Computed values

fcc tantalum metal by HSE06 (remark: doubtful: it includes the strain energy of another functional's geometry) → relative energy E_rel (reference: Cccm structure) 159.1 meV per atom